At the r²SCAN with semicore states level, an In atom (bonded to 6 O at 2.05 to 2.46 Å) in low-density non-crystalline InGaZnO₄ (mass density 5.53 g/cm³) (undefected host, quenched structure no. 6) (remark: such values missed their lab check, which had only other elements; a learned potential made the glass) shows a ¹¹⁵In NMR quadrupolar coupling parameter C_Q of 187 MHz.

According to ωB97M-V//r²SCAN+rVV10, the reaction O-H* + Si3H8 → O-SiH2(SiH3)* + SiH4 on methyl-terminated amorphous SiO₂ with residual OH (2.8 Si-CH₃ and 1.4 OH per nm²), a model of SiOCH (1.45 nm² surface unit cell) (remark: not checked against measurements; one patch of a glass that a learned potential made; the slab may have a lower form) has an E(adsorbed products) − E(separated reactants) of -1.39 eV, an energy of the separated products relative to the separated reactants of -1.22 eV and a desorption energy of the gaseous by-product of 0.17 eV.